r2SCAN run on Cu2HgSiSe4 in I-42m (remark: without LO-TO splitting) finished: ω_max(Γ) = 404 cm-1
LAK run on tetragonal HfRu₂Sb₂ in I4/mmm (remark: doubtful: it includes the strain energy of another functional's geometry) finished: formation energy = 0.1 eV per atom
r2SCAN run on monoclinic Si₂SO₃ in C2 finished: ε(0) = 5
MACE-MPA-0 (machine-learned potential) run on tetragonal CaAgInSi₂ in I4̄m2 finished: bulk modulus K = 60 GPa
HSE06 run on HgZn3S2Se2 in Pm, +3% uniaxial strain along [100] finished: a-axis length = 6.774 Å, lattice parameter b = 3.975 Å, lattice parameter c = 6.923 Å, mass density = 5.512 g/cm³, mean nearest-neighbour (NN) spacing = 2.418 Å, min. Zn–1NN distance = 2.347 Å
r2SCAN run on MgHfN2 in I41/amd finished: a-axis length = 4.406 Å, lattice parameter c = 9.118 Å, mass density = 8.662 g/cm³, mean nearest-neighbour (NN) spacing = 2.189 Å
r2SCAN+SOC run on Ti6CuSn2 in P-62m finished: formation energy = -0.2 eV per atom
PBEsol run on hexagonal Co₃N, uniaxially strained by +0.75% along [0001] finished: electronic density of states near the Fermi level (within about 0.2 eV) = 1.206 states/eV per atom, spin polarisation near the Fermi level = -43.47 %, maximum atom-resolved spin moment = 0.841 μB, strain energy Es = 0.366 meV/atom, tension-positive uniaxial stress = 1.653 GPa
SevenNet-0 (machine-learned potential) run on hexagonal ZrAs in P6₃mc (remark: doubtful: it relaxed to a cell whose proportions differ from the given one's by over 8%) finished: energy relative to the P63/mmc phase = 719.1 meV/atom
r2SCAN run on monoclinic ordered Sr₁.₅Ca₁.₅Ga₂As₄ in C2 finished: reciprocal of the direction-averaged inverse hole effective mass = 0.262 m_e, largest normal-mode wavenumber at the simulation cell's Brillouin-zone center = 251.8 cm-1, E_mix (ref. Ca₃Ga₂As₄ and Sr₃Ga₂As₄, both C2/c) = 6.912 meV/atom
r2SCAN+D3(BJ) run on GeS2 in Pa-3 finished: mass density = 4.316 g/cm³, mean nearest-neighbour (NN) spacing = 2.433 Å, a-axis length = 5.948 Å, smallest separation between any germanium atom and another atom = 2.433 Å; vs observed: GeS2 (orthorhombic, Fdd2): density = 3.01 g/cm³ (298 K)
GFN1-xTB (tight binding) run on dhcp Pd in P63/mmc, +1.6% uniaxial strain along [11-20] finished: strain energy Es = -0.420 meV/atom, tension-positive uniaxial stress = 0.335 GPa
r2SCAN run on CoNi2 in I4/mmm, -1% biaxial strain in the (001) plane finished: (001) out-of-plane strain = 1.034 %
HSE06 run on tetragonal ordered Sr₁.₅Ca₀.₅Li in P4/mmm finished: formation energy = 0.0 eV per atom
r2SCAN run on Rh2MgIn in P4/mmm finished: mass density = 9.180 g/cm³, mean nearest-neighbour (NN) spacing = 2.720 Å, a-axis length = 3.161 Å, lattice parameter c = 6.243 Å, average distance from the Mg site to its 8 nearest neighbors = 2.714 Å
HSE06 run on AgCuScAlS4 in I-4 (remark: doubtful: it includes the strain energy of another functional's geometry) finished: E_mix (ref. AgCuAl₂S₄ and AgCuSc₂S₄, both I4̄2m) = -4.176 meV/atom
PBEsol run on tetragonal Pb₂CGe in I4̄2d finished: average volume per atom = 24 Å³ per atom
r2SCAN run on tetragonal BaGa₃Al in I4mm finished: min. optical phonon freq. at Γ (imag. as negative) = 65.21 cm-1
r2SCAN run on LaPtSn in P-6m2, -1.2% biaxial strain in the (11-20) plane finished: (112̄0) out-of-plane strain = 1.450 %
MS-PBEl run on hexagonal YMgB₄ in P6/mmm, 1/1 SL finished: electronic density of states near the Fermi level (within about 0.4 eV) = 0.269 states/eV per atom
r2SCAN run on Cd3Mn3S2Se4 in P-3m1 (remark: not the ground state) finished: aggregate shear-wave velocity VS = 2.485 km s⁻¹, ΘD (elastic) = 300.5 K
PET-MAD-S 1.6 (machine-learned potential) run on orthorhombic Ca₄RuIr₃Ga₂Si₂ in Fmm2 finished: bulk modulus K = 52 GPa
PBEsol run on tetragonal FeNi₃ in P4/mmm (remark: not the ground state) finished: mass density = 9.093 g/cm³, mean nearest-neighbour (NN) spacing = 2.463 Å, a-axis length = 3.489 Å, lattice parameter c = 6.959 Å, average distance from the Ni site to its 12 nearest neighbors = 2.465 Å
HSE06 run on monoclinic GaB₃As₂BiSb in Cm finished: average volume per atom = 19 Å³ per atom
HSE06 run on MgZn3Si2O8 in Cm finished: largest normal-mode wavenumber at the simulation cell's Brillouin-zone center = 854.4 cm-1
r2SCAN run on tetragonal ordered Hf₀.₅Zr₂.₅Rh₂Cu in I4mm finished: electronic density of states near the Fermi level (within about 0.4 eV) = 0.787 states/eV per atom
SevenNet-l3i5 (machine-learned potential) run on orthorhombic PbSnSeS in Pmm2 finished: average volume per atom = 28 Å³ per atom
PBEsol run on monoclinic CsK₂Ac₃Te₆ in C2/m finished: average volume per atom = 42 Å³ per atom
HSEsol run on monoclinic LaAuS₂ in P2₁/m, uniaxially strained by +2.4% along [100] finished: calculated band gap Eg = 2.3 eV
r2SCAN run on In7N2P4As in R3m finished: average volume per atom = 23 Å³ per atom
vdW-DF-C09 run on rhombohedral AuYTe₂ in R3m finished: min. optical phonon freq. at Γ (imag. as negative) = 21.60 cm-1
r2SCAN run on Ti3Mo2Pt in P4/mmm, at 6 GPa finished: a-axis length = 3.144 Å, lattice parameter c = 9.226 Å, mass density = 9.664 g/cm³, mean nearest-neighbour (NN) spacing = 2.690 Å, min. Ti–1NN distance = 2.677 Å, longest Ti–neighbour distance in the first coordination sphere = 3.144 Å